compound	case	functional	remark	result
bare amorphous Al2O3	reaction MoO2Cl2 → MoO2Cl* + Cl* at a full inhibitor layer of (dimethylamino)trimethylsilane (bound by SiMe3(NMe2) → SiC4H12N* + CH3*; 0.9 per nm²), 1.11 nm² cell	r2SCAN+rVV10	one patch of a glass that a learned potential made	reacting Mo-O distance at the transition state 1.98 Å; reacting Cl-Al distance at the transition state 2.45 Å; reacting Mo-Cl distance at the transition state 3.11 Å
a-SiO₂ (4.1 OH/nm²)	reaction Mo(CO)6 → Mo(CO)5* + CO at a full inhibitor layer of acetic acid (bound by AcOH + OH* → C2H3O2* + H2O; 3.4 per nm²), cell footprint 1.45 nm²	r2SCAN+rVV10	one patch of a glass that a learned potential made; the slab has a lower form	reacting Mo-O distance at the transition state 2.95 Å; reacting Mo-C distance at the transition state 3.12 Å
non-crystalline Si₃N₄ with 4.3 surface NH₂ and 4.3 surface NH per square nanometer	reaction [C2H3O2]* + MoCl5 → Cl* + [C2H3O2]MoCl4 at a full inhibitor layer of acetic acid (bound by AcOH + NH2* → C2H3O2* + NH3; 4.3 per nm²), cell footprint 1.16 nm²	r2SCAN+rVV10	an unconfirmed saddle; one patch of a glass that a learned potential made; the slab has a lower form	reacting Mo-O distance at the transition state 2.68 Å; reacting Cl-Si distance at the transition state 3.32 Å; reacting Mo-Cl distance at the transition state 2.31 Å; reacting O-Si distance at the transition state 2.03 Å
bare Mo(110) slab	reaction MoO2Cl2 → MoOCl2* + O* at a full inhibitor layer of aniline (bound by aniline → C6H6N* + ½ H2; 2.6 per nm²), cell footprint 1.54 nm²	r2SCAN+rVV10	the inhibitors move aside, over an unknown barrier	reacting Mo-O distance at the transition state (shorter of two) 2.06 Å; reacting Mo-O distance at the transition state (longer of two) 2.69 Å; reacting Mo-Mo distance at the transition state 4.01 Å
wurtzite CoO(0001) with 5.7 bridging OH per nm² (a model of cobalt's native oxide)	reaction MoCl5 → MoCl4* + Cl* at a full inhibitor layer of aniline (bound by aniline + OH* → C6H6N* + H2O; 3.6 per nm²), 1.40 nm² cell	r2SCAN+rVV10	its electronic state is in doubt	reacting Mo-O distance at the transition state 2.66 Å; reacting Cl-Co distance at the transition state 3.01 Å; reacting Mo-Cl distance at the transition state 2.50 Å
bare TiN(100) surface	reaction [C2H3O2]* + MoOF4 → F* + [C2H3O2]MoOF3* at a full inhibitor layer of acetic acid (bound by AcOH → C2H3O2* + ½ H2; 5.6 per nm²), cell footprint 1.78 nm²	r2SCAN+rVV10	-	reacting Mo-O distance at the transition state 2.86 Å; reacting F-Ti distance at the transition state 4.12 Å; reacting Mo-F distance at the transition state 1.89 Å; reacting O-Ti distance at the transition state 2.72 Å